Calculated properties

When NbCo4Al5 [P4/mmm] is calculated with BEEF-vdW (remark: without LO-TO splitting), the ω_max(Γ) is 394 cm^-1.